| Formula | Case | Method | Remark | Clamped-ion permittivity ε_∞,a | ε_∞ (E ∥ b) | Clamped-ion dielectric constant in the c direction |
|---|---|---|---|---|---|---|
| Zn/Nb-substituted SrZrO3 in the perovskite structure (1 Zr-site Zn and 2 Zr-site Nb per 8 f.u.) | lowest-energy config. found, stress = 0, SG P-1, pseudocubic a ≤ b ≤ c | PBEsol on r²SCAN+rVV10 geometries | this method missed its lab check | 4.84 | 4.82 | 4.82 |